| crystal | symmetry | theory | remark | energy of mixing ΔE_mix (reference states: PuB₂C and LaB₂C, both in space group R3̄m) [meV/atom] |
|---|---|---|---|---|
| PuLa₂B₆C₃ | R3̄m | hybrid DFT (HSE06) | not the ground state; doubtful: it includes the strain energy of another functional's geometry | 15.58 |